Calculated properties

Compound & Symmetry & Functional & Hill shear modulus [GPa] & Polycrystalline Young's modulus (Hill) [GPa] & Elastic tensor component C$_{11}$ [GPa] & Elastic tensor component C$_{12}$ [GPa] & Elastic tensor component C$_{13}$ [GPa] & Elastic tensor component C$_{33}$ [GPa] \\
\hline
HfIn$_2$Ga & I$\bar{4}$m2 & PET-OMat-S (machine-learned potential) & 32.31 & 84.79 & 108.2 & 65.75 & 52.66 & 119.1 \\